DFT results

HSE06 on r2SCAN+rVV10 geometries gives antipolar ZrO₂ (Pbca, No. 61) with 3.12% N occupancy of the anion positions and 1.56% of the O positions unoccupied to compensate (σ = 0, Zr₃₂O₆₁N₂ supercell) (remark: not checked against measurements) a highest occupied electronic level measured from that of the polar Pca2_1 structure, with energies lined up at the anions of 0.04 eV and a conduction-band-minimum shift from the polar Pca21 phase's value, anion-aligned of -0.04 eV. r2SCAN predicts that an O atom (bonded to 2 In and 2 Zn; 3.69 Å from the defect) at interstitial H (charge -1; as a hydroxyl; nearest metals Zn at 2.3 Å, Zn at 2.4 Å, Zn at 2.5 Å, In at 2.8 Å and Zn at 3.0 Å) in a-InZnO (In:Zn = 1:2) (remark: not checked against measurements; a learned potential made the glass; metals trap two of the electrons, and in HSE06 such forms are almost never as stable as charge +1; without the cell's charged background, about 0.2 eV higher per unit of positive charge; with the core hole its sign may differ) has an O 1s XPS binding energy shift (initial-state approximation) referenced to the mean of all O sites in the defect-free film of 0.32 eV and an initial-state oxygen 1s core-electron binding energy minus that of the same atom without the defect of 0.07 eV. CCSD(T)//ωB97X-D3(BJ) predicts that the gas-phase dissociative electron attachment e⁻ + AlMe2(GeH3) → AlMe2⁻ + GeH3 (remark: not checked against measurements) has a reaction threshold energy from thermochemistry at 0 K of 2.04 eV. PBEsol on HSE06 geometries predicts that B on Si's site in Si2N2O (Cmc21) (charge 0, spin 1/2, about C1 symmetry, nucleus: Si with 1 O at 1.61 Å and 3 N at 1.69 to 1.81 Å, 1.81 Å from the atom with the most spin, mean of 2 alike) has a Voronoi atomic spin population ρ of 0.001 electrons. rev-vdW-DF2//r2SCAN+rVV10 predicts that the etch step (*O)2SiF(OH) + HCl(g) → (*O)2SiClF + H2O(g) (HCl replacing OH) on amorphous SiO₂ surface with an OH density of 4.1 nm⁻² (initial Si site coordination: 1 F at 1.59 Å + 3 O at 1.59/1.61/1.63 Å, A_cell = 1.45 nm²) (remark: r2SCAN+rVV10 missed its lab check on barriers; one patch of a glass that a learned potential made; one site of one small amorphous model; the reference surface relaxed to a lower form; the surface is metastable, as it has a lower form) has an activation energy E_a, referenced to the adsorbed state of 0.74 eV, a transition-state energy relative to the separated reactants of 0.44 eV, an E_TS − E_products(ads) of 0.61 eV and an E_a,overall (largest rise from any state to a later one, incl. desorption) of 0.76 eV. HSE06 on r2SCAN geometries gives an O atom (neighbours Ga at 1.87 Å (which has 4 O), Ga at 1.91 Å (4 O), Ga at 1.93 Å (4 O); 1.81 Å from the defect) at an O vacancy (charge +2; the missing O was bonded to 2 Ga and 2 Zn; nearest metals Ga at 2.2 Å, Ga at 2.4 Å, Zn at 2.5 Å, Zn at 2.7 Å and Ga at 3.0 Å) in a-GaZnO (Ga:Zn = 5:1) (remark: such values missed their lab check; a learned potential made the glass; includes a lasting rearrangement of the glass) a ¹⁷O NMR quadrupolar coupling parameter C_Q of 4.27 MHz and a quadrupolar asymmetry parameter η_Q of 0.74. PBEsol gives a single Co atom adsorbed on Pd(100) a shortest interatomic distance to Pd at the equilibrium adsorption site (lowest in energy) of 2.39 Å, a height above the topmost atom of the clean surface at the most stable adsorption site of 1.34 Å, a Bader charge at the preferred adsorption site of 0.42 e and a magnitude of the adatom's Hirshfeld magnetic moment (spin only) at the lowest-energy site of 2.35 μB. HSE06 on r2SCAN geometries predicts that a Zn atom (neighbours O at 1.95, 1.96, 2.03 and 2.46 Å; nearest metal Zn at 3.01 Å; 2.07 Å from the defect) at an O vacancy holding one H (charge 0; as H on metal; the missing O was bonded to 2 Ga and 2 Zn; nearest metals Ga at 1.9 Å, Zn at 2.1 Å, Ga at 2.1 Å, Zn at 3.2 Å and Ga at 3.2 Å) in amorphous Ga-Zn oxide (Ga:Zn = 2:1) (remark: not checked against measurements; a learned potential made the glass; the isotropic part lacks core polarization; this form is never the stable one in HSE06) has an A_iso(⁶⁷Zn) of 50.9 MHz, a ⁶⁷Zn hyperfine coupling A_xx (smallest-magnitude principal value) of 47.9 MHz, an intermediate-magnitude ⁶⁷Zn A-tensor principal component of 48.1 MHz and a ⁶⁷Zn hyperfine tensor eigenvalue of greatest magnitude of 56.7 MHz. ωB97M-V//ωB97X-D3(BJ) gives the gas-phase ion-pair formation e⁻ + InCl2(NH3) → InCl(NH3)⁺ + Cl⁻ + e⁻ (remark: not checked against measurements) a reaction threshold energy from thermochemistry at 0 K of 6.88 eV. r2SCAN-D4/SMD//B3LYP-D4 gives the reaction of the OH⁻ ion with Si(GeH₃)₂(SiH₃)-H (a cluster model of SiGe) in water that breaks the Si-H bond (3 extra explicit H2O, [etchant] = 1 M, associative pathway) (remark: this method missed its lab check) an effective activation Gibbs energy at 25 °C (maximum rise above the lowest preceding minimum, reactants included) of 72.3 kJ mol⁻¹ and a base-10 logarithm of the per-bond Eyring rate in s⁻¹ at 25 °C and an etchant concentration of 1 mol L⁻¹ of 0.1. r2SCAN+rVV10 predicts that a free-standing (100) film of 6 cation layers cut from rutile (P42/mnm) TiO2 (2×2 cell, with 1 H2O taken up on each face per 54 Å² cell) (remark: not checked against measurements; sensitive to the arrangement of H; the k-mesh can miss a band edge) has a bulk-referenced electron affinity (average of the two surfaces) of 5.19 eV. HSE06 on r2SCAN geometries gives an In atom (bonded to 5 O; 2.49 Å from the defect) at interstitial H (charge -1; as a hydroxyl; nearest metals Ga at 2.4 Å, In at 2.5 Å, In at 2.8 Å, Ga at 2.9 Å and Ga at 3.0 Å) in a-InGaO (In:Ga = 1:2) (remark: such values missed their lab check, which had only other elements; a learned potential made the glass; it may ionize in a larger cell; metals trap two of the electrons, and in HSE06 such forms are almost never as stable as charge +1) a ¹¹⁵In quadrupolar coupling constant C_Q of -360 MHz. RPBE//rev-vdW-DF2 predicts that Mo(NH₂)F* dissociation to MoF* + NH₂* on β-Mo₂N(001) (Mo/N termination) has an intrinsic activation energy of the surface step, from the adsorbed reactant of 0.87 eV. transition-state theory on rev-vdW-DF2//r2SCAN+rVV10 predicts that the reaction [C5H7O2]* + Mo(MeCp)(CO)2(NO) → [C5H7O2]Mo(MeCp)(CO)(NO)* + CO (Mo(MeCp)(CO)2(NO) = dicarbonyl(methylcyclopentadienyl)(nitrosyl)molybdenum) at a full inhibitor layer of acetylacetone (enol) (bound by Hacac → C5H7O2* + ½ H2; 2.7 per nm²) on bare W(110) (1.48 nm² cell, gas at 10 Pa) (remark: not checked against measurements; a spectator ligand has slipped on or left its metal; an unconfirmed saddle; with estimated vibrations) has a log10 k_fwd (k_fwd in s⁻¹, adsorbed reactant) at 250 °C of -15.6. ωB97M-V//ωB97X-D3(BJ) predicts that gaseous Me2C=CH2 (name: isobutene) has an IE_v of 9.29 eV and an adiabatic ionization potential of 8.92 eV. PBEsol (partly with r2SCAN force constants) + T-matrix and Boltzmann transport predicts that calcium on the silicon site (CaSi) in β-silicon carbide (defect charge -1, spin moment 1 μ_B, phonon-electron scattering not included) (remark: the same calculation in r2SCAN missed its lab check on dopants that give free carriers; the defect's scattering is probably a little low; leaves out scattering by the defect's spin or reorientation; may not be converged in the phonon mesh; from a small supercell, whose images affect the defect strongly; sensitive to a small gap between the defect's levels) has a critical defect concentration for a 10% drop in κ_L at 300 K of 2.2e+18 cm^-3 and a critical defect concentration for a 50% drop in κ_L at 300 K of 4.2e+19 cm^-3. PBEsol gives tetragonal As₂LaRu₂ (I4/mmm, #139) (structure optimized with r2SCAN) a resistivity–mean free path product for transport along a, constant-λ approximation of 22.7 ×10⁻¹⁶ Ω m², a (ρ₀λ)_c, constant mean free path of 8.82 ×10⁻¹⁶ Ω m² and a ρλ product (constant mean free path, from the direction-averaged conductivity) of 14.9 ×10⁻¹⁶ Ω m². r2SCAN-D4//ωB97X-D3(BJ) predicts that gaseous SnHMe2 (name: hydridodimethyltin) (remark: not checked against measurements) has an IE_v of 7.58 eV, an adiabatic ionization potential of 6.77 eV, a vertical electron affinity of 0.87 eV, an adiabatic electron affinity of 1.57 eV and a vertical photodetachment energy of the anion of 1.92 eV. r2SCAN-D4/SMD//B3LYP-D4 with no outer waters gives the aqueous conversion of [MnCl(OH)(H2O)4] (octahedral, sextet) to [MnCl(OH)(H2O)3] (trigonal bipyramidal, sextet) (reaction balanced with liquid water) (remark: not checked against measurements; a structure keeps a stray imaginary mode) a standard Gibbs energy change (ΔG°, 25 °C) of -13.4 kJ mol⁻¹. LDA gives Hf₀.₅Zr₀.₅O₂ with the monoclinic P21/c structure and 18.8% cationic substitution by Ti (σ = 0, single SQS configuration, Hf₁₃Zr₁₃Ti₆O₆₄) (remark: not checked against measurements) an average ion-clamped dielectric constant ε_∞ of 5.54. PBEsol predicts that Ag solute substituting for Cu at the 60° dislocation with Burgers vector 1/2⟨110⟩ in cubic copper (Fm3̄m, #225) (b = 1/2⟨110⟩, line direction ⟨110⟩, slip plane (111), defect spacing of 7.6 Å along the line) has a nearest-neighbor distance of Ag at the dislocation core of 2.53 Å, a net charge of Ag at the dislocation core from Löwdin population analysis of 0.20 e, a lowest-energy site to core center distance of 3.5 Å and a percentage excess in Voronoi volume at its preferred site in the pristine core of 5.9 %. ωB97X-D3(BJ) predicts that gaseous CO(OH)2⁺ (doublet, cation of: carbonic acid) has a zero-point energy of 1.038 eV, a lowest harmonic frequency of 445 cm^-1 and a highest harmonic frequency of 3682 cm^-1. CCSD(T)//PBE0-D3(BJ) gives the gas-phase reaction Ni(CH2CHCH2)2 → NiH(CH2CHCH2) + CH2CCH2 (remark: not checked against measurements; a large T1 diagnostic) an enthalpy of reaction at 298 K of 315.1 kJ mol⁻¹. DLPNO-CCSD(T)/CBS//B3LYP-D4 plus ωB97M-V/SMD solvation predicts that neutral aqueous hydrolysis of Si(NH₂)₃–NHBH₂ (a cluster mimicking SiBN) at the Si–N bond (associative mechanism, in pure water, 3 extra water molecules treated explicitly) (remark: this method missed its lab check; the change with temperature is unreliable; probably overstates the barrier, as another protonated group would leave first; ωB97M-V's Si-N barriers are far below those from measured etch rates) has a common logarithm of the transition-state theory (TST) rate per bond per second in pure water at 80 °C of -2.8 and a common logarithm of the transition-state theory (TST) rate per bond per second in pure water at 160 °C of -0.2. r2SCAN predicts that an O atom (bonded to 3 Ga; 2.97 Å from the defect) at an O vacancy holding two H (charge 0; as two H on metals; the missing O was bonded to 1 In, 2 Ga and 1 Zn; nearest metals Ga at 1.8 Å, Ga at 2.1 Å, In at 2.1 Å, Zn at 2.6 Å and Zn at 3.6 Å) in amorphous In-Ga-Zn-O (In:Ga:Zn = 1:2:1) (remark: not checked against measurements; a learned potential made the glass; with the core hole its sign may differ) has an O 1s XPS binding energy shift (initial-state approximation) referenced to the mean of all O sites in the defect-free film of -0.04 eV and an initial-state oxygen 1s core-electron binding energy minus that of the same atom without the defect of 0.10 eV. PBE0-D3(BJ)//ωB97X-D3(BJ) predicts that the gas-phase dissociative ionization e⁻ + BEtCl2 → BEtCl + Cl⁺ + 2 e⁻ (remark: not checked against measurements) has a reaction threshold energy from thermochemistry at 0 K of 18.13 eV. binary-encounter-Bethe (BEB) theory on Hartree-Fock orbitals with an ωB97M-V threshold gives gaseous BMe2(StBu) (name: (tert-butanethiolato)dimethylborane) (remark: not checked against measurements) a maximum total ionisation cross section by electron impact of 21.7 Å² and an electron energy at the peak of the ionisation cross section of 72 eV. LC-ωPBE-D3(BJ)/SMD//B3LYP-D4 predicts that F⁻-induced Si–N bond scission in the SiCN model cluster Si(NH₂)₃-N(CH₃)SiH₃ in water (3 extra explicit H2O, [etchant] = 1 M, associative pathway) (remark: this method missed its lab check; ωB97M-V's Si-N barriers are far below those from measured etch rates) has an effective activation Gibbs energy at 25 °C (maximum rise above the lowest preceding minimum, reactants included) of 82.2 kJ mol⁻¹ and a base-10 logarithm of the per-bond Eyring rate in s⁻¹ at 25 °C and an etchant concentration of 1 mol L⁻¹ of -1.6. transition-state theory on rev-vdW-DF2//r2SCAN+rVV10 gives the reaction O-H* + HBpin → O-B(pin)* + H2 (HBpin = pinacolborane) on amorphous Al2O3 with 7.2 OH per nm² (1.11 nm² cell, gas at 10 Pa) (remark: this method missed its lab check on sticking probabilities; a higher saddle may lie on the way; includes a surface proton's move; one patch of a glass that a learned potential made; other bonds change too; the slab has a lower form) a log10(net TOF / s⁻¹) at 150 °C, without competing reactions of 2.8, a log10(net TOF / s⁻¹) at 250 °C, without competing reactions of 1.9, a log10(net TOF / s⁻¹) at 350 °C, without competing reactions of 1.3 and a log10(net TOF / s⁻¹) at 450 °C, without competing reactions of 0.9. ωB97X-D3(BJ) predicts that gaseous AlF3(SMe2)⁻ (doublet, in loosely held pieces, anion of: (dimethyl sulfide)trifluoroaluminium) has a distance between the closest pair of aluminum and fluorine atoms of 1.701 Å and an interatomic distance d(Al-S) of 2.248 Å. ωB97X-D3(BJ) gives the TS for gas-phase protolytic ligand exchange between TiCl₄ and CH₃CH(CH₃)OH forming Ti(CH₃CH(CH₃)O)Cl₃ with release of HCl (on the S = 0 spin surface) a length of the Ti-Cl bond being cleaved of 2.69 Å, a Mayer bond order of the breaking Ti–Cl bond of 0.48, a length of the H-O bond being cleaved of 1.28 Å, a Mayer bond order of the breaking H–O bond of 0.31, a forming Ti–O bond length of 1.87 Å and a Mayer bond index for the forming Ti-O bond of 0.77. r2SCAN+rVV10 gives HexSH adsorbed on bare monoclinic WO3(001) (intact molecule, surface coverage 0.92 nm^-2) (remark: not checked against measurements) a ΔE_ads (negative means binding) of -1.44 eV.